Calculated properties

Within r²SCAN, Fe2SiO4 (space group Pnma) is found to have a crystal density of 4.46 g/cm³ and a cohesive energy E$_c$ of 5.63 eV/atom. As measured, Fe2SiO4 (Pnma) has a density of 4.3 g/cm³ (fayalite, orthorhombic).